Computed values

Ni2AuAg3 (P4/mmm) | rSCAN | magnetization M 0.1 μB per atom